Simulation summary

r2SCAN meta-GGA predicts that Rh2Pt (space group Pnma) has a G-modulus of 135 GPa and a modulus of elasticity of 350 GPa.
r2SCAN meta-GGA gives a (0001)-oriented surface of Zr₆CO₂ (space group P-31m) a r²SCAN ΔE_ads(F) of -2.925 eV.
GGA-PBEsol gives Sr₂Pt₇AlAs₃ (space group I-4m2) a net magnetic moment μ of 0.0 μ_B/atom.
r2SCAN meta-GGA gives TiPtZn₂ (space group Fm-3m) a heat of formation of -0.5 eV/atom.
r2SCAN meta-GGA gives a (31-1)-oriented surface of Ag₄In₃Ga(SeO₄)₈ (space group C2/m) a surface energy σ of 0.4 J/m^2.
r2SCAN+rVV10 predicts that GaSiO3 (space group P21) has a heat of formation of -2.4 eV/atom.
HSE06 hybrid DFT predicts that Lu₈MnGe₃O₂₀ (space group P1) has a calculated E_g (direct) of 2.95 eV.
r2SCAN+rVV10 gives CaAuIn (space group Pnma) a B_0 of 68 GPa.
r2SCAN meta-GGA predicts that a (001)-oriented surface of Sr₂LaTa₃O₁₁ (space group Immm) has a VBM depth below vacuum of 6.5 eV.
r2SCAN+rVV10 gives a (102)-oriented surface of Zr₄GaP (space group P4/mcc) a surface energy σ of 2.2 J/m^2.
r2SCAN meta-GGA gives Cd₁₆MnSi₁₅N₃₂ (space group P1) (remark: the magnetic order is undecided) a largest atom-resolved magnetic moment of 2.34 μ_B, a magnetic polarization J of 0.05 T and an E(lowest non-FM order) − E(FM) of 0.0 meV per magnetic atom.
r2SCAN meta-GGA gives a (103)-oriented surface of BaZn₂Sn₂ (space group I4/mmm) a molecular CH₄ adsorption energy (DFT, r2SCAN) of -0.15 eV.
r2SCAN meta-GGA gives Zr₃Sb (space group I-4) a ρ_calc of 7.07 g/cc, a formation energy with respect to competing phases of -18 meV atom⁻¹, a cohesive energy (E_coh) of 5.47 eV/atom and a total density of states (TDOS) at E_F of 0.60 per eV per atom.
r2SCAN+rVV10 gives V₃WTe₇Se (space group R3m) a heat of formation of -0.4 eV/atom.
r2SCAN meta-GGA predicts that the (131) surface of Sc6Se2S3 (space group C2/m) has a surface energy σ of 0.6 J/m^2.
HSE06 hybrid DFT gives Ge₅Te₄Se (space group I4/mmm) a calculated E_g of 0.3 eV.
r2SCAN+rVV10 predicts that a (0001)-oriented surface of In₂CrTe₄ (space group P-3m1) has a surface energy σ of 0.1 J/m^2.
r2SCAN meta-GGA predicts that LaCu₂Ga₃ (space group P6/mmm) has a G-modulus of 52 GPa and a modulus of elasticity of 131 GPa.
r2SCAN meta-GGA gives TaRuP (space group Pnma) a heat of formation of -0.8 eV/atom.
r2SCAN meta-GGA gives Ca₃Ta₂O₈ (space group I4₁/a) a G-modulus of 62 GPa and a modulus of elasticity of 161 GPa.
r2SCAN meta-GGA predicts that Hf₅TaN₃ (space group C2/m) has a heat of formation of -1.3 eV/atom.
band alignment in G0W0 (on r2SCAN's bands) predicts that a (0001)-oriented surface of BiSbTe₃ (space group R3m) has a G0W0 ionization potential of 5.42 eV and an electron affinity χ of the lowest-energy surface from G_0W_0 of 4.77 eV.
r2SCAN+rVV10 gives SrGaAsO (space group Cmcm) a heat of formation of -1.7 eV/atom.
r2SCAN meta-GGA predicts that CaRhAu (space group Imma) has an average volume per atom of 19 Å³ per atom.